DFT results

DFT-HSE06 gives As(Se) in MgAl2Se4 in No. 111 (substitution level 1/16) a calculated largest energy gap near the Fermi level of 1.631 eV, a calculated E_LUMO − E_HOMO of 1.631 eV, a net spin magnetisation per cell of 1 μB and a maximum local spin moment of 0.425 μB.